When Hf<sub>2</sub>Ti<sub>2</sub>VN<sub>5</sub> (R-3m, no. 166) is calculated with HSE06, the electronic DOS in a window of about ±0.4 eV centered on the Fermi energy is 0.374 states/eV per atom.
When the C<sub>i</sub><sup>0</sup> defect in tricopper silicide (C2/m, no. 12) (32 atoms per supercell) is calculated with PBEsol, the electronic DOS in a window of about ±0.4 eV centered on the Fermi energy is 0.273 states/eV per atom.